First-principles data

Within r2SCAN, a (1 0 7) slab of Li$_{14}$Mg$_{4}$Cd$_{2}$ZnSi$_{7}$Te$_{28}$ [I$\bar{4}$, No. 82] is found to have a surface energy σ of 0.34 J/m2.

A (1 1 0) slab of Mg$_{2}$GaSbN$_{4}$ [I$\bar{4}$2m, No. 121] was studied in r2SCAN, where its surface energy σ equals 2.09 J/m2.